DFT results

bare Ru(0001), surface Ru atom (bonded to 9 Ru, and to O and C of the adsorbate; level with the adsorbate-free surface's top heavy atom; one of 3 alike) beside intact adsorbed tricarbonyl(2,3-dimethylbutadiene)ruthenium, coverage 0.99 per nm² by r²SCAN+rVV10 (remark: at best metastable, as a reacted form is lower) => shortest Ru–Ru bond 2.55 Å, longest Ru–Ru bond length 2.77 Å, Ru(surface)-O(adsorbate) bond distance 2.13 Å, Ru(surface)-C(adsorbate) bond distance 2.14 Å